Relaxed structures from a DFT study of these cases:
- the reaction Hf(CO)* + CO(g) → Hf(CO)2* at the added Hf atom (originally bonded to 6 F) on HfF4(100) with one added HfF4 unit
- the reaction Hf(CO)2* + 4 F* → HfF4(CO)2(g) at the added Hf atom (originally bonded to 6 F) on HfF4(100) with one added HfF4 unit
- the reaction Hf* + 4 F* → HfF4(g) at the added Hf atom (originally bonded to 6 F) on HfF4(100) with one added HfF4 unit
- the reaction Hf* + 4 F* + 2 CO(g) → HfF4(CO)2(g) at the added Hf atom (originally bonded to 6 F) on HfF4(100) with one added HfF4 unit
- the etch reaction HfF4(s) + 2 CO(g) → HfF4(CO)2(g) of bulk HfF4 (C2/c)
- the added Hf atom (originally bonded to 6 F) carrying 1 CO on HfF4(100) with one added HfF4 unit
- the added Hf atom (originally bonded to 6 F) carrying 2 CO on HfF4(100) with one added HfF4 unit

They can include metastable forms and reference structures, such as a clean host or a free molecule. Learned potentials proposed many of the starting structures, and made any amorphous part.

A slab (C2F132Hf33O2), relaxed in r2SCAN+rVV10 with the first 54 atoms held:
169
Lattice="12.5099 0 0 -3.1301 12.1119 0 0 0 35" pbc="T T F"
F 6.862 3.337 6
F -0.847 4.198 6.009
F -0.958 9.393 6
F 3.844 10.254 6.009
F 12.185 1.041 6.611
F 3.534 3.062 6.595
F 4.365 7.097 6.611
F 8.224 9.118 6.595
F 9.27 5.714 6.898
F 1.45 11.769 6.898
F 7.005 0.626 7.086
F -0.815 6.682 7.086
F 9.272 3.13 7.294
F 1.452 9.186 7.294
Hf 7.364 2.529 7.61
Hf 10.753 4.718 7.566
Hf -0.456 8.585 7.61
Hf 2.933 10.774 7.566
F 1.586 2.205 8.095
F 6.276 8.261 8.095
F 4.196 5.037 8.199
F 8.885 11.093 8.199
F 5.468 2.561 8.308
F 10.158 8.617 8.308
F 11.482 2.902 8.389
F 3.661 8.958 8.389
Hf -0.117 1.059 8.47
Hf 3.429 3.119 8.461
Hf 4.573 7.115 8.47
Hf 8.118 9.175 8.461
F 7.421 4.031 8.985
F -0.319 5.206 9.028
F -0.399 10.087 8.985
F 4.371 11.262 9.028
F 1.973 4.347 9.243
F 6.662 10.404 9.243
F 10.512 0.708 9.254
F 3.602 1.217 9.28
F 8.157 1.512 9.276
F 6.129 6.044 9.302
F 2.691 6.764 9.254
F 8.292 7.274 9.28
F 0.337 7.568 9.277
F -1.691 12.1 9.302
F 9.638 5.04 9.384
F 1.818 11.096 9.384
F 0.243 1.979 10.409
F 4.248 3.604 10.396
Hf 7.881 5.522 10.368
Hf 1.084 5.927 10.354
F 4.932 8.034 10.409
F 8.938 9.661 10.396
Hf 0.06 11.578 10.368
Hf 5.774 11.983 10.354
F 7.175 0.329 11.426
F 6.289 4.593 11.421
F 2.772 5.39 11.432
F -0.666 6.377 11.407
F 0.843 9.931 11.404
F 5.284 10.255 11.446
F -1.526 10.655 11.409
F 7.447 11.445 11.423
F 4.664 0.398 11.495
F 2.286 0.931 11.511
F 9.454 1.523 11.51
F 8.681 3.912 11.457
F 0.612 4.201 11.474
F 9.348 6.426 11.53
F 6.975 6.971 11.52
F 1.63 7.554 11.526
F -0.02 0.39 12.299
Hf 0.913 2.268 12.337
Hf 4.387 4.42 12.318
F 4.696 6.434 12.34
Hf 5.609 8.327 12.33
F 7.474 9.13 12.346
Hf 9.071 10.481 12.299
F 2.794 3.076 12.388
F 5.193 2.573 12.734
F 3.616 8.596 12.723
F 9.859 8.624 12.73
F 11.436 2.586 12.765
F 2.57 10.798 12.936
Hf 5.968 0.701 13.121
F 7.563 2.049 13.137
Hf 9.421 2.866 13.125
Hf 10.657 6.779 13.14
F -0.261 8.144 13.11
Hf 1.623 8.941 13.083
F 10.333 4.762 13.151
F -0.134 5.766 13.833
F 8.035 4.227 13.939
F 5.655 4.767 13.948
F 5.594 9.681 13.921
F 0.329 10.315 13.888
F -2.131 10.823 13.885
F 4.056 0.535 13.969
F 9.732 0.933 13.985
F 1.569 1.167 13.991
F 0.966 3.571 14.003
F 3.153 4.906 14.025
F 8.704 6.61 14.018
F 6.288 7.281 14.037
F 7.885 10.926 13.972
F 4.432 11.821 14.024
F 1.909 7.123 14.091
F 2.482 9.422 14.995
Hf -0.667 11.706 15.047
F 6.097 1.437 15.081
F 10.03 3.146 15.064
Hf 1.4 5.293 15.075
Hf 7.152 5.691 15.084
F -1.706 7.437 15.064
Hf 6.157 11.303 15.095
F -0.989 9.824 15.909
F -0.258 4.369 16.064
F 6.997 9.681 16.058
F 8.408 0.774 16.202
F 2.833 1.289 16.171
F 6.703 3.87 16.168
F 8.824 5.145 16.183
F 5.39 6.037 16.171
F 0.425 6.707 16.168
F 4.549 10.448 16.2
F 1.073 11.311 16.167
F -2.299 11.949 16.283
F 2.188 3.849 16.41
F 2.804 6.263 16.368
F 7.548 7.224 16.444
F 7.578 12.064 16.387
Hf 2.604 10.199 16.914
Hf 6.953 1.99 16.977
Hf 10.435 4.096 16.978
F 1.103 8.826 16.972
F 11.315 2.212 17.072
Hf -0.895 8.056 17.095
F 4.91 2.331 17.162
F 10.748 6.11 17.248
F 6.277 0.03 17.342
F 9.635 8.476 17.295
F 8.748 2.936 17.38
F 3.623 8.489 17.529
Hf 3.022 2.578 17.833
Hf 4.179 6.519 17.824
Hf 12.091 0.465 17.884
F 1.061 1.987 17.943
Hf 7.573 8.733 17.913
F 4.075 4.509 17.99
F 8.527 10.561 18.147
F 5.945 7.215 18.39
F -0.798 9.796 18.38
F 6.079 9.76 18.526
F 3.431 0.707 18.639
F 1.768 10.504 18.7
F 6.814 2.121 18.849
F 10.692 4.048 18.836
F -0.254 7.388 18.759
F -2.035 11.902 19.071
F 11.025 0.845 19.38
F 3.267 6.589 19.465
F 8.233 8.017 19.524
F 2.756 3.066 19.641
Hf -0.166 11.101 19.855
C 0.751 8.916 20.683
F 1.263 11.55 21.041
F -1.364 10.425 21.167
C 2.237 0.936 21.316
O 1.177 8.06 21.265
O 1.945 1.604 22.165

A slab (C2F132Hf33O2), relaxed in r2SCAN+rVV10 with the first 54 atoms held:
169
Lattice="12.5099 0 0 -3.1301 12.1119 0 0 0 35" pbc="T T F"
F 6.862 3.337 6
F -0.847 4.198 6.009
F -0.958 9.393 6
F 3.844 10.254 6.009
F 12.185 1.041 6.611
F 3.534 3.062 6.595
F 4.365 7.097 6.611
F 8.224 9.118 6.595
F 9.27 5.714 6.898
F 1.45 11.769 6.898
F 7.005 0.626 7.086
F -0.815 6.682 7.086
F 9.272 3.13 7.294
F 1.452 9.186 7.294
Hf 7.364 2.529 7.61
Hf 10.753 4.718 7.566
Hf -0.456 8.585 7.61
Hf 2.933 10.774 7.566
F 1.586 2.205 8.095
F 6.276 8.261 8.095
F 4.196 5.037 8.199
F 8.885 11.093 8.199
F 5.468 2.561 8.308
F 10.158 8.617 8.308
F 11.482 2.902 8.389
F 3.661 8.958 8.389
Hf -0.117 1.059 8.47
Hf 3.429 3.119 8.461
Hf 4.573 7.115 8.47
Hf 8.118 9.175 8.461
F 7.421 4.031 8.985
F -0.319 5.206 9.028
F -0.399 10.087 8.985
F 4.371 11.262 9.028
F 1.973 4.347 9.243
F 6.662 10.404 9.243
F 10.512 0.708 9.254
F 3.602 1.217 9.28
F 8.157 1.512 9.276
F 6.129 6.044 9.302
F 2.691 6.764 9.254
F 8.292 7.274 9.28
F 0.337 7.568 9.277
F -1.691 12.1 9.302
F 9.638 5.04 9.384
F 1.818 11.096 9.384
F 0.243 1.979 10.409
F 4.248 3.604 10.396
Hf 7.881 5.522 10.368
Hf 1.084 5.927 10.354
F 4.932 8.034 10.409
F 8.938 9.661 10.396
Hf 0.06 11.578 10.368
Hf 5.774 11.983 10.354
F 7.157 0.312 11.406
F 6.273 4.61 11.405
F 2.775 5.401 11.43
F -0.667 6.378 11.413
F 0.866 9.955 11.43
F -1.53 10.659 11.415
F 7.467 11.454 11.418
F 4.673 0.382 11.497
F 2.29 0.928 11.515
F 9.445 1.509 11.53
F 8.641 3.915 11.472
F 0.606 4.21 11.469
F 9.353 6.461 11.489
F 6.973 6.977 11.519
F 1.606 7.562 11.515
F 5.3 10.259 11.45
F -0.003 0.393 12.341
Hf 0.914 2.269 12.327
Hf 4.387 4.427 12.313
Hf 5.603 8.33 12.338
Hf 9.072 10.485 12.318
F 2.779 3.089 12.363
F 4.682 6.448 12.372
F 7.476 9.135 12.369
F 5.181 2.581 12.715
F 11.432 2.58 12.721
F 3.597 8.631 12.699
F 9.87 8.627 12.72
F 10.311 4.754 13.039
Hf 5.971 0.717 13.112
F 7.552 2.079 13.086
Hf 9.434 2.864 13.138
Hf 10.638 6.766 13.1
Hf 1.611 8.933 13.121
F 2.534 10.819 13.095
F -0.254 8.097 13.162
F 0.236 10.316 13.848
F 4.02 0.615 13.928
F 5.717 4.757 13.911
F -0.252 5.73 13.922
F 5.568 9.671 13.933
F -2.141 10.816 13.921
F 4.507 11.871 13.918
F 1.61 1.226 14.014
F 0.909 3.589 13.972
F 3.189 4.847 14.031
F 8.697 6.559 13.97
F 1.924 6.978 13.972
F 6.316 7.28 14.028
F 7.842 10.953 13.982
F 9.744 1.008 14.069
F 8.092 4.159 14.063
F 10.209 3.246 15.044
Hf 1.4 5.277 15.038
F -1.79 7.486 15.037
F 2.273 9.21 15.037
Hf -0.614 11.762 15.032
F 6.104 1.453 15.062
Hf 7.158 5.686 15.089
Hf 6.105 11.315 15.103
F 1.22 11.292 15.936
F 5.354 6.048 16.087
F 0.422 6.819 16.06
F 6.9 9.69 16.087
F -0.938 9.955 16.114
F 4.409 10.542 16.107
F -2.392 12.039 16.099
F 8.352 0.773 16.211
F 2.255 3.705 16.201
F 6.711 3.928 16.218
F -0.163 4.413 16.227
F 8.922 5.234 16.209
F 2.887 1.137 16.388
F 2.693 6.085 16.438
F 7.516 7.216 16.423
F 7.511 12.064 16.444
Hf -0.958 8.078 16.943
Hf 6.907 2 16.993
Hf 10.451 4.109 17.001
F 3.729 8.338 16.955
F 9.568 8.558 17.044
Hf 2.573 10.181 17.055
F 11.269 2.205 17.171
F 4.884 2.382 17.158
F 1.059 8.78 17.245
F 8.753 2.946 17.282
F 6.198 0.088 17.423
F 10.898 6.175 17.406
Hf 4.191 6.573 17.748
Hf 12.156 0.43 17.796
Hf 2.98 2.735 17.835
F 1.067 1.953 17.892
Hf 7.581 8.732 17.891
F 4.164 4.554 17.982
F 8.566 10.559 18.146
F 5.956 7.241 18.369
F 0.917 10.959 18.37
F 6.161 9.773 18.615
F -1.743 11.706 18.638
F -0.944 8.536 18.794
F 3.156 9.893 18.838
F 6.832 2.228 18.86
F 10.556 4.087 18.874
F 3.417 1.249 19.128
F 2.246 3.678 19.31
F 3.177 6.797 19.315
F 8.366 7.919 19.398
F 11.551 0.802 19.545
Hf -0.162 11.428 19.997
C 1.044 9.36 20.64
F -1.403 10.394 20.998
O 1.485 8.424 21.065
C 1.541 1.037 21.184
F 0.985 12.061 21.366
O 0.982 1.745 21.844

A slab (C2F132Hf33O2), relaxed in r2SCAN+rVV10 with the first 54 atoms held:
169
Lattice="12.5099 0 0 -3.1301 12.1119 0 0 0 35" pbc="T T F"
F 6.862 3.337 6
F -0.847 4.198 6.009
F -0.958 9.393 6
F 3.844 10.254 6.009
F 12.185 1.041 6.611
F 3.534 3.062 6.595
F 4.365 7.097 6.611
F 8.224 9.118 6.595
F 9.27 5.714 6.898
F 1.45 11.769 6.898
F 7.005 0.626 7.086
F -0.815 6.682 7.086
F 9.272 3.13 7.294
F 1.452 9.186 7.294
Hf 7.364 2.529 7.61
Hf 10.753 4.718 7.566
Hf -0.456 8.585 7.61
Hf 2.933 10.774 7.566
F 1.586 2.205 8.095
F 6.276 8.261 8.095
F 4.196 5.037 8.199
F 8.885 11.093 8.199
F 5.468 2.561 8.308
F 10.158 8.617 8.308
F 11.482 2.902 8.389
F 3.661 8.958 8.389
Hf -0.117 1.059 8.47
Hf 3.429 3.119 8.461
Hf 4.573 7.115 8.47
Hf 8.118 9.175 8.461
F 7.421 4.031 8.985
F -0.319 5.206 9.028
F -0.399 10.087 8.985
F 4.371 11.262 9.028
F 1.973 4.347 9.243
F 6.662 10.404 9.243
F 10.512 0.708 9.254
F 3.602 1.217 9.28
F 8.157 1.512 9.276
F 6.129 6.044 9.302
F 2.691 6.764 9.254
F 8.292 7.274 9.28
F 0.337 7.568 9.277
F -1.691 12.1 9.302
F 9.638 5.04 9.384
F 1.818 11.096 9.384
F 0.243 1.979 10.409
F 4.248 3.604 10.396
Hf 7.881 5.522 10.368
Hf 1.084 5.927 10.354
F 4.932 8.034 10.409
F 8.938 9.661 10.396
Hf 0.06 11.578 10.368
Hf 5.774 11.983 10.354
F 7.158 0.319 11.408
F 6.281 4.597 11.411
F 2.772 5.391 11.429
F -0.661 6.398 11.418
F 0.882 9.926 11.384
F 5.295 10.258 11.448
F -1.521 10.654 11.424
F 7.464 11.45 11.411
F 4.656 0.376 11.521
F 2.286 0.926 11.52
F 9.452 1.514 11.513
F 8.658 3.911 11.452
F 0.609 4.205 11.472
F 9.349 6.455 11.5
F 6.968 6.967 11.522
F 1.612 7.55 11.533
F -0.007 0.392 12.327
Hf 0.916 2.262 12.339
Hf 4.384 4.422 12.31
Hf 5.603 8.326 12.332
Hf 9.075 10.483 12.306
F 2.785 3.077 12.377
F 4.684 6.437 12.351
F 7.478 9.125 12.35
F 5.182 2.574 12.719
F 11.434 2.587 12.727
F 3.604 8.615 12.721
F 9.871 8.634 12.737
F 2.576 10.811 13.038
Hf 5.972 0.717 13.122
F 7.554 2.073 13.083
Hf 9.429 2.872 13.111
F 10.316 4.766 13.063
Hf 10.64 6.778 13.126
Hf 1.609 8.949 13.104
F -0.256 8.135 13.198
F 0.264 10.423 13.717
F 5.688 4.748 13.919
F -0.195 5.744 13.863
F 5.586 9.679 13.914
F -2.178 10.836 13.949
F 7.844 10.95 13.939
F 4.5 11.873 13.941
F 4.076 0.606 14.014
F 9.746 1.002 14.026
F 1.59 1.177 14.04
F 0.927 3.575 13.985
F 8.063 4.174 14.007
F 3.175 4.863 14.028
F 8.665 6.57 13.961
F 1.945 7.03 14.013
F 6.281 7.277 14.035
F 10.151 3.244 15.022
Hf 1.398 5.3 15.032
F 2.247 9.306 15.034
Hf -0.611 11.698 15.047
F 6.141 1.455 15.088
Hf 7.147 5.675 15.073
F -1.798 7.379 15.062
Hf 6.135 11.318 15.065
F -0.846 9.713 15.8
F 6.975 9.703 16.048
F 5.371 6.005 16.11
F 0.435 6.859 16.072
F 4.494 10.503 16.088
F 1.109 11.247 16.12
F 8.437 0.766 16.224
F 2.235 3.717 16.237
F 6.689 3.865 16.205
F -0.169 4.433 16.164
F 8.832 5.182 16.203
F 2.895 1.198 16.311
F 7.638 12.063 16.306
F 7.511 7.226 16.411
F -2.193 11.823 16.403
F 2.676 6.071 16.458
F 3.767 8.267 16.789
Hf 6.962 1.972 17.006
F 11.311 2.223 17
Hf 10.448 4.118 16.951
Hf 2.668 10.14 17.041
Hf -0.918 8.061 17.054
F 9.601 8.481 17.158
F 6.294 0.036 17.35
F 4.917 2.29 17.327
F 8.774 2.943 17.315
F 10.801 6.116 17.255
F 1.114 8.834 17.342
Hf 4.192 6.57 17.732
Hf 12.052 0.493 17.812
Hf 2.983 2.701 17.807
F 1.039 1.937 17.867
F 4.141 4.541 17.945
Hf 7.576 8.752 17.859
F 8.603 10.571 18.116
F -1.069 9.926 18.258
F 5.95 7.288 18.359
F 6.176 9.845 18.535
F 1.336 11.031 18.616
F 3.393 9.712 18.742
F 10.695 4.022 18.812
F 6.938 2.108 18.887
F -0.571 7.584 18.883
F 3.231 1.019 19.027
F 10.892 0.809 19.253
F 3.198 6.789 19.312
F -2.181 12.024 19.317
F 2.368 3.516 19.396
F 8.323 8.074 19.469
Hf -0.342 11.21 19.626
C 0.807 9.144 20.465
O 1.399 8.34 20.965
C -1.985 9.793 20.952
F 0.05 11.618 21.437
O 9.833 9.237 21.631

A slab (C2F132Hf33O2), relaxed in r2SCAN+rVV10 with the first 54 atoms held:
169
Lattice="12.5099 0 0 -3.1301 12.1119 0 0 0 35" pbc="T T F"
F 6.862 3.337 6
F -0.847 4.198 6.009
F -0.958 9.393 6
F 3.844 10.254 6.009
F 12.185 1.041 6.611
F 3.534 3.062 6.595
F 4.365 7.097 6.611
F 8.224 9.118 6.595
F 9.27 5.714 6.898
F 1.45 11.769 6.898
F 7.005 0.626 7.086
F -0.815 6.682 7.086
F 9.272 3.13 7.294
F 1.452 9.186 7.294
Hf 7.364 2.529 7.61
Hf 10.753 4.718 7.566
Hf -0.456 8.585 7.61
Hf 2.933 10.774 7.566
F 1.586 2.205 8.095
F 6.276 8.261 8.095
F 4.196 5.037 8.199
F 8.885 11.093 8.199
F 5.468 2.561 8.308
F 10.158 8.617 8.308
F 11.482 2.902 8.389
F 3.661 8.958 8.389
Hf -0.117 1.059 8.47
Hf 3.429 3.119 8.461
Hf 4.573 7.115 8.47
Hf 8.118 9.175 8.461
F 7.421 4.031 8.985
F -0.319 5.206 9.028
F -0.399 10.087 8.985
F 4.371 11.262 9.028
F 1.973 4.347 9.243
F 6.662 10.404 9.243
F 10.512 0.708 9.254
F 3.602 1.217 9.28
F 8.157 1.512 9.276
F 6.129 6.044 9.302
F 2.691 6.764 9.254
F 8.292 7.274 9.28
F 0.337 7.568 9.277
F -1.691 12.1 9.302
F 9.638 5.04 9.384
F 1.818 11.096 9.384
F 0.243 1.979 10.409
F 4.248 3.604 10.396
Hf 7.881 5.522 10.368
Hf 1.084 5.927 10.354
F 4.932 8.034 10.409
F 8.938 9.661 10.396
Hf 0.06 11.578 10.368
Hf 5.774 11.983 10.354
F 7.175 0.33 11.426
F 6.289 4.592 11.421
F 2.771 5.389 11.432
F -0.665 6.378 11.407
F 0.849 9.928 11.398
F 5.282 10.255 11.446
F -1.523 10.653 11.411
F 7.445 11.443 11.424
F 4.664 0.394 11.498
F 2.286 0.931 11.511
F 9.455 1.524 11.509
F 8.683 3.912 11.457
F 0.612 4.201 11.474
F 9.349 6.424 11.53
F 6.975 6.97 11.52
F 1.63 7.553 11.527
F -0.02 0.389 12.294
Hf 0.914 2.268 12.338
Hf 4.386 4.42 12.319
F 4.695 6.433 12.338
Hf 5.608 8.327 12.329
F 7.473 9.129 12.343
Hf 9.072 10.481 12.298
F 2.796 3.075 12.389
F 5.196 2.573 12.732
F 3.615 8.594 12.729
F 9.858 8.625 12.732
F 11.437 2.586 12.771
F 2.575 10.797 12.941
Hf 5.969 0.701 13.122
F 7.565 2.049 13.138
Hf 9.422 2.866 13.124
Hf 10.657 6.779 13.142
F -0.264 8.149 13.113
Hf 1.62 8.943 13.08
F 10.335 4.76 13.158
F -0.129 5.771 13.83
F 8.032 4.228 13.933
F 5.652 4.765 13.949
F 5.596 9.683 13.919
F 0.328 10.331 13.866
F -2.136 10.827 13.888
F 4.063 0.542 13.972
F 9.735 0.93 13.979
F 1.564 1.163 13.988
F 0.97 3.573 14.004
F 3.152 4.909 14.028
F 8.698 6.61 14.013
F 6.284 7.28 14.038
F 7.884 10.923 13.969
F 4.436 11.824 14.024
F 1.905 7.126 14.094
F 2.464 9.415 15.001
Hf -0.666 11.707 15.047
F 6.105 1.436 15.088
F 10.012 3.138 15.07
Hf 1.399 5.3 15.078
Hf 7.152 5.688 15.08
F -1.711 7.421 15.063
Hf 6.161 11.306 15.09
F -0.974 9.81 15.883
F -0.273 4.376 16.045
F 2.836 1.306 16.147
F 6.998 9.68 16.053
F 8.418 0.774 16.204
F 6.707 3.862 16.168
F 8.822 5.143 16.184
F 5.399 6.031 16.176
F 0.427 6.709 16.189
F 4.546 10.444 16.19
F 1.076 11.308 16.164
F -2.281 11.94 16.303
F 2.166 3.861 16.423
F 2.81 6.272 16.366
F 7.551 7.225 16.434
F 7.594 12.062 16.372
Hf 2.605 10.192 16.914
Hf 6.961 1.985 16.977
Hf 10.435 4.097 16.979
F 1.103 8.826 17.01
F 11.33 2.218 17.064
Hf -0.9 8.064 17.107
F 4.921 2.323 17.177
F 6.289 0.023 17.34
F 10.748 6.107 17.252
F 9.625 8.479 17.282
F 8.745 2.938 17.396
F 3.628 8.49 17.535
Hf 3.023 2.575 17.828
Hf 4.184 6.519 17.825
Hf 12.09 0.468 17.891
Hf 7.563 8.734 17.897
F 1.065 1.988 17.963
F 4.07 4.509 17.965
F 8.524 10.555 18.145
F -0.827 9.859 18.343
F 5.959 7.221 18.385
F 6.073 9.765 18.516
F 3.429 0.663 18.563
F 1.784 10.536 18.704
F 10.701 4.041 18.835
F -0.356 7.455 18.811
F 6.82 2.072 18.86
F -2.078 11.901 19.11
F 10.926 0.811 19.323
F 3.317 6.562 19.483
F 8.248 8.062 19.526
F 2.871 2.995 19.655
Hf -0.138 11.117 19.834
C 5.038 0.153 20.824
F 0.668 9.787 20.93
C -1.969 9.826 20.965
F 2.429 0.108 21.283
O 5.87 0.604 21.421
O 9.831 9.303 21.653
